First-principles data

compound & symmetry & system & functional & net magnetic moment μ [μB per atom] \\
\hline
ferrous selenide & Cmme & uniaxial strain ∥ [010]: +3% & rev-vdW-DF2 & 0.00 \\